## bare Ta(110), Xe atom (no bond to the surface) of reacted XeF2 (split into Xe (with no bond to the surface) and 2 × F (on Ta)), coverage 0.81 per nm²
r2SCAN ΔSCF on r2SCAN+rVV10 geometries results
remark: its lab check passed, but had no case like this; other products may be lower
Xe 3d5/2 binding energy (referenced to the Fermi level, calibrated to one measured line): 670.35 eV